First-principles data

Within r2SCAN, a native N interstitial next to a Si atom occupying a Ga lattice site ($\mathrm{N_{i}}$–$\mathrm{Si_{Ga}}$) in wurtzite gallium nitride (charge +1, Cs symmetry, local vibrational mode: the 11th highest of 11, in a phonon gap) (remark: its lab check passed, but had no case like this) is found to have a harmonic wavenumber of 377 cm-1, a harmonic wavenumber (¹⁵N in place of ¹⁴N at the defect's N) of 376 cm-1 and a harmonic wavenumber (³⁰Si in place of ²⁸Si at the defect's Si) of 375 cm-1.
Within PBEsol, the band of the Si-O stretch of OH bonded to Si (mixed with the motion of the slab's own bonds; bend of OH bonded to Si; one mode per cell) at the reacting site after the step H2O(g) → OH* + H* (at the two atoms of one dimer (bare Si and bare Si)) on clean 2×1-reconstructed Si(001) surface (cell area 2.4 nm²) (remark: not checked against measurements; the product may have lower forms; rough, from few k-points) is found to have an infrared intensity (per cell, summed over both in-plane directions) of 110 km/mol.
Within DD-r2SCAN, Y on C's site in C in Fd-3m (net spin 0 μB at charge +1 and 1 μB at charge 0) (remark: the spin is unsure; may be a broken-symmetry spin state; such values missed their lab check) is found to have a relaxation energy (charge +1, from the geometry of charge 0) of 0.10 eV, a Huang Rhys factor (charge +1, from the geometry of charge 0) of 0.89, an effective phonon energy (charge +1, along the +1/0 configuration coordinate) of 116 meV, a relaxation energy (charge 0, from the geometry of charge +1) of 0.11 eV, a Huang Rhys factor (charge 0, from the geometry of charge +1) of 0.90 and an effective phonon energy (charge 0, along the +1/0 configuration coordinate) of 122 meV.
An O atom (bonded to 1 In, 2 Ga and 1 Zn; 2.83 Å from the defect) at an O vacancy holding one H (charge -1; as H on metal; the missing O was bonded to 1 In and 2 Zn; nearest metals Zn at 1.6 Å, Zn at 1.8 Å, In at 1.8 Å, In at 2.8 Å and Zn at 2.8 Å) in amorphous oxide with a metal composition of In:Ga:Zn = 1:1:4 was studied in r2SCAN (remark: such values missed their lab check; a learned potential made the glass; metals trap two of the electrons, and in HSE06 such forms are almost never as stable as charge +1), where its quadrupole coupling C_Q of ¹⁷O equals 3.60 MHz and its field-gradient asymmetry η equals 0.40.
Na interstitial in a-W$_{36}$Si$_{14}$N$_{50}$ (relaxation started from the biggest holes in the network, averaged over sites) was studied in r2SCAN (remark: a learned potential made the glass), where its Bader charge of Na (at rest) equals 0.86 e, its Bader volume of Na (at rest) equals 8.0 Å³, its magnetic moment of Na (at rest) equals 0 μB and its distance from Na to its nearest atom (at rest) equals 2.26 Å.
Within r2SCAN+rVV10, S/Al(100) with 6.3 S atoms nm⁻² adsorbed on the originally clean surface (1.27 nm² surface cell) (remark: a rebuilt layer, which a real surface needn't reach) is found to have a number of broken back bonds in the cell of 8.
An ordered monolayer of the sulfonic acid C6H6O3S (R-SO3H → RSO3* + ½ H2, R = phenyl) on (110) face of bare molybdenum (coverage 4.09 molecules nm⁻², 2 per surface cell) was studied in rev-vdW-DF2, where its mean number of bonds to the surface equals 3 per molecule and its mean bond length from the molecule's O to the surface's Mo equals 2.25 Å.
the gas-phase insertion MoHCp(CO)3 + SiF2 → Mo(SiHF2)Cp(CO)3 was studied in ωB97M-V//ωB97X-D3(BJ), where its Eckart tunneling factor at the highest transition state (100 °C) equals 1, its Eckart tunneling factor at the highest transition state (200 °C) equals 1, its Eckart tunneling factor at the highest transition state (300 °C) equals 1 and its Eckart tunneling factor at the highest transition state (400 °C) equals 1.
an F-decorated N dangling bond with two Si neighbours near the interface of Si$_{3}$N$_{4}$ on the polar surfaces of Al$_{0.25}$Ga$_{0.75}$N (a-Si$_{3}$N$_{4}$/Al$_{0.25}$Ga$_{0.75}$N(000-1) N-face, interface 2, 4.6 Å into the a-Si$_{3}$N$_{4}$) was studied in HSE06 (remark: one site in one model; the site was built around H, so may be tight; a lower structure may be missing; the passivant doesn't stay bonded at the defect; the defect moves or rebonds away from this site; not checked against measurements), where its binding energy (positive if bound) relative to a free F atom (charge -1 before and after) equals 2.00 eV and its binding energy (positive if bound) relative to a free F atom (Fermi level at the CBM of Al0.25Ga0.75N) equals 2.78 eV.
Within HSE06 + transition-state theory with r2SCAN prefactors, interstitial H in amorphous In-Ti oxide (In:Ti = 5:1) (155-atom sample no. 4) (remark: a learned potential made the glass; the activation energy is too high, to judge by measurements on In-Ga-Zn oxides) is found to have an activation energy of the defect's diffusivity (charge +1, 100 to 400 °C) of 1.00 eV and a log10 of the diffusivity's Arrhenius prefactor in cm²/s (charge +1, 100 to 400 °C) of -1.5.
Within HSE06, a Sn atom occupying a Hf lattice site next to a Ba atom occupying a Hf lattice site ($\mathrm{Sn_{Hf}}$–$\mathrm{Ba_{Hf}}$) in baddeleyite-type hafnium oxide (charge -1, spin 1/2, about C1 symmetry, nucleus: O with 1 Sn at 1.99 Å, 1 O at 2.04 Å, 2 Hf at 2.08 to 2.85 Å and 1 Ba at 2.48 Å, 2.04 Å from the atom with the most spin) is found to have an isotropic ¹⁷O hyperfine coupling a of -72.0 MHz, an axial ¹⁷O hyperfine coupling b (A∥ = a + 2b) of -71.6 MHz, a quadrupole coupling eQVzz/h of ¹⁷O of 5.92 MHz, a field-gradient asymmetry η of 0.56, a net spin on the atom (in its Voronoi cell) of 0.424 electrons and a net s spin on the atom (in its PAW sphere) of 0.012 electrons.
Within LAK with a full core hole on r2SCAN geometries, an O atom (neighbours Zn at 2.10 Å (which has 5 O), In at 2.19 Å (5 O), In at 2.21 Å (5 O), In at 2.48 Å (6 O), In at 2.53 Å (6 O)) in amorphous oxide with a metal composition of In:Ga:Zn = 2:1:3 (pristine, quenched model 7, 1 eV broadening, energies calibrated against the measured ZnO peak) (remark: not checked against measurements; a learned potential made the glass) is found to have a peak cross-section of the O K-edge absorption (the only peak) of 1.13 Mb.
Within harmonic transition-state theory on RPBE//rev-vdW-DF2, SiCl* + H* → HCl* + Si* on Rh(100) (remark: the path's real top is probably higher; probably too high; only an estimate, as no saddle converged; a reactant or product has no intact minimum) is found to have a log10 of the forward rate constant in s⁻¹ (200 °C, per site at unit coverages) of -1.9, a log10 of the forward rate constant in s⁻¹ (300 °C, per site at unit coverages) of 1.0 and a log10 of the forward rate constant in s⁻¹ (400 °C, per site at unit coverages) of 3.1.
Within r2SCAN+rVV10//rev-vdW-DF2, the reaction Ru(acac)2(CO)2(g) + 2 SiH4(g) → Ru(s) + 2 SiH3OC(CH3)(CHC(CH3)(O))(g) + CHCOH(g) + 1/2 O2(g) (acac: acetylacetonate) (remark: this method missed its lab check, putting depositions too far uphill) is found to have an electronic reaction energy of 3.94 eV, a reaction free energy with each gas at 1 bar (200 °C) of 3.40 eV, a reaction free energy with each gas at 1 bar (300 °C) of 3.27 eV and a reaction free energy with each gas at 1 bar (400 °C) of 3.13 eV.
A Si dangling bond (backed by two Si and one Ge, a centre of the Pb family) near the interface of SiO2 on Si0.5Ge0.5(001) strained to Si (0.9 Å into the Si0.5Ge0.5 from interface 1, total charge 0, reaction: Si-H → H in one of that atom's back bonds) was studied in RPBE + transition-state theory with a kT/h prefactor (remark: one path at one site in one model; the same calculation in HSE06 missed its lab check), where its log10 of the zero-point-corrected forward rate per second (at 125 °C) equals -7.1 and its log10 of the zero-point-corrected forward rate per second (at 400 °C) equals 1.3.
Ti-substituted Pca2₁ HfO$_{2}$, 12.5% of cation sites (uniform switching with polar-spacer interchange, (111) film, ε$_{biax}$ = 0%, one quasirandom Hf$_{28}$Ti$_{4}$O$_{64}$ cell) was studied in r2SCAN+rVV10 (remark: not checked against measurements), where its switching barrier equals 59.7 meV per formula unit, its energy of the reversed state relative to the start, with the dopants left in place equals -0.3 meV per formula unit, its spontaneous polarization (half the charge switched along c) equals 54.1 μC/cm² and its spontaneous polarization (normal to the film) equals 31.5 μC/cm².
Within r2SCAN molecular dynamics, the recoil ejection of SiHF from the surface of H/Si$_{0.5}$Ge$_{0.5}$(100)-(2×1) (1 H per dimer atom) + HF (3.3 nm⁻²) (single trajectory, recoil energy 5.479 eV, whole SiHF group kicked along the outward surface normal, 2 Si–Ge bonds to the surface, group's Si atom 3.13 Å below the topmost atom, 1.22 nm² cell, 0 K) is found to have a rise of the SiHF (at 212.54 fs) of 3.5 Å, a rise of the SiHF (at 275.54 fs) of 4.01 Å and a rise of the SiHF (at 340.04 fs) of 4.5 Å.
Within HSE06 on r2SCAN geometries, an In atom (bonded to 6 O; 3.62 Å from the defect) at interstitial H (charge -1; as H on metal; nearest metals In at 1.8 Å, In at 3.1 Å, In at 3.4 Å, In at 3.5 Å and In at 3.5 Å) in amorphous In-Ga-Zn oxide (In:Ga:Zn = 4:1:1) (remark: such values missed their lab check, which had only other elements; a learned potential made the glass; usually not the lowest form at this charge) is found to have a quadrupole coupling C_Q of ¹¹⁵In of -199 MHz.
The reaction O-H* + HfCl4 → O-HfCl3* + HCl (first ligand exchange) on chlorinated α-Al2O3(0001), with 5.1 terminal Cl and 5.1 bridging OH per nm² (1.37 nm² cell) was studied in transition-state theory on r2SCAN+rVV10 (remark: this method missed its lab check on barriers), where its log10 of the rate constant of crossing the barrier in s⁻¹ (from the adsorbed state, 300 °C) equals -4.0 and its log10 of the rate constant of crossing the barrier in s⁻¹ (from the adsorbed state, 400 °C) equals -1.5.
Within PBEsol with spin-orbit coupling, monolayer NbOI$_{2}$ in the NbOI$_{2}$-type structure (with -1% biaxial strain applied, after relaxing an initially polar structure) (remark: not checked against measurements; it has no polar well) is found to have a valence band maximum relative to the vacuum above (at Γ) of -5.124 eV and a conduction band minimum relative to the vacuum above (at Γ) of -4.535 eV.
Vacancy-assisted Zr migration in ruthenium aluminide in Pm-3m (starting from an Zr_Ru–V_Ru pair, whose minimum-energy arrangement puts Zr on the Al sublattice) was studied in r2SCAN, where its Bader charge of Zr (at the transition state) equals 1.30 e, its magnetic moment of Zr (at the transition state) equals 0 μB, its relaxation volume (at the transition state) equals 13.3 Å³, its shortest Zr-Al distance (at the transition state) equals 2.78 Å and its shortest Zr-Ru distance (at the transition state) equals 2.81 Å.
The Ga vacancy next to a S atom occupying an O lattice site ($\mathrm{V_{Ga}}$–$\mathrm{S_{O}}$) in monoclinic gallium oxide (4 O around the Ga site (mean 1.84 Å) and 3 Ga around the O site (mean 1.91 Å), M = 0 μ_B for charge -1, 1 μ_B for charge -2, charge -1 in its metastable form) was studied in DD-r2SCAN (remark: the same atoms are lower as another defect; a lower electronic state was found; one charge is never the lowest (negative U); one vibration describes it poorly; from an extrapolated curve; such barriers missed their lab check, and real ones can be far lower), where its Marcus capture barrier (electron capture at charge -1) equals 0.03 eV.
A H interstitial defect next to an As antisite on the Ga site ($\mathrm{H_{i}}$–$\mathrm{As_{Ga}}$) in zincblende gallium arsenide (charge 0, spin 1/2, about C3v symmetry, nucleus: As with 3 Ga at 2.45 to 2.46 Å and 1 As at 2.52 Å, with the most spin, mean of 3 alike) was studied in PBEsol on HSE06 geometries (remark: this charge is never the stable one; the isotropic part lacks core polarization; in a test radical the isotropic part was over 25% off the all-electron value), where its isotropic ⁷⁵As hyperfine coupling a equals 102 MHz and its axial ⁷⁵As hyperfine coupling b (A∥ = a + 2b) equals 50.7 MHz.
Within ωB97M-V//ωB97X-D3(BJ), the gas-phase ligand exchange Sn(C2H5)Cl3 + Zn(C2H5)2 → Sn(C2H5)2Cl2 + Zn(C2H5)Cl (remark: not checked against measurements) is found to have a reaction enthalpy at 298 K of -81.4 kJ/mol, a Gibbs energy of reaction at 100 °C and 1 bar of -74.5 kJ/mol, a Gibbs energy of reaction at 200 °C and 1 bar of -72.7 kJ/mol, a Gibbs energy of reaction at 300 °C and 1 bar of -70.8 kJ/mol and a Gibbs energy of reaction at 400 °C and 1 bar of -69.0 kJ/mol.